Calculated properties

We ran HSE06 hybrid DFT on Ga_Hf near the a-HfO2/a-InGaZn4O7 interface (layer: amorphous HfO2, distance from interface 2: 2.1 Å, bonded atoms: 8 O) (remark: one site in one model; a metastable level; this method missed its lab check) and found that its trap energy E_T − E_V for the 0/-1 transition, with respect to the a-InGaZn4O7 valence band is 1.30 eV, its energy from the 0/-1 transition level up to the amorphous InGaZn4O7 CBM is 1.17 eV, its trap energy E_T − E_V for the 0/-1 transition, with respect to the a-HfO2 valence band is 1.26 eV and its energy from the 0/-1 transition level up to the amorphous HfO2 CBM is 4.29 eV.
We ran r2SCAN meta-GGA on interstitial-type Ga defect near the boundary of non-crystalline Al2O3 on non-crystalline InGaZn4O7 (4.7 Å into the amorphous Al2O3 from interface 1, bonded to 5 O at charge +3, bonded to 1 Al + 2 O at charge +1) (remark: one site in one model; a metastable level in HSE06; not converged with the cell's size; the same calculation in HSE06 missed its lab check) and found that its trap energy E_T − E_V for the +2/+1 transition, with respect to the a-InGaZn4O7 valence band is 1.30 eV.